Simulation summary

Formula	Case	Functional	Remark	Result
clean Pt(111)	reaction Ru(tmm)(CO)3 → C7H5O3Ru* + H* (by C-H scission; Ru(tmm)(CO)3 = tricarbonyl(trimethylenemethane)ruthenium) at a full inhibitor layer of aniline (bound by aniline → aniline*; 1.8 per nm²), 1.67 nm² cell	r2SCAN+rVV10	the inhibitors move aside, over an unknown barrier	reacting C···H separation at the transition state 1.54 Å; reacting H···Pt separation at the transition state 1.60 Å; reacting C···Pt separation at the transition state 3.10 Å
an isolated pair of neutral Se and Nb atoms	lowest electronic state found, spin-unrestricted	scalar-relativistic r2SCAN	-	number of unpaired electrons (nα − nβ) at r = 1.3 Å 3; number of unpaired electrons (nα − nβ) at r = 1.4 Å 3; number of unpaired electrons (nα − nβ) at r = 1.5 Å 3; number of unpaired electrons (nα − nβ) at r = 1.6 Å 3; number of unpaired electrons (nα − nβ) at r = 1.8 Å 3; number of unpaired electrons (nα − nβ) at r = 2 Å 3